With GW (G0W0 from PBE), we obtain for marcasite-type RuAs₂ [Pnnm, #58] a calculated bandgap energy of 0.80 eV. When it is measured, the band gap is 0.8 eV. With PBE+D3(BJ), we obtain for tungsten sulfide (WS₂) [P6₃/mmc, #194] (ε_biax = +1.2% in the (0001) plane) a minimum optical phonon frequency ω_min at the Γ point (imaginary modes negative) of 28.60 cm-1. With PBE, we obtain for Pb₂BiAsS₆ [C2/m, #12] a crystallographic density Dx of 5.889 g/cc, an avg. NN distance rNN of 2.577 angstrom, an a of 11.75 angstrom, a cell length b of 7.094 angstrom, a unit cell dimension c of 7.088 angstrom and a lattice angle β of the conventional cell of 121.8 °. Calculations on iridium palladium germanide (IrPdGe₂) [P2₁, #4] with PBE yield a volume per atom of 15.4 Å³ per atom.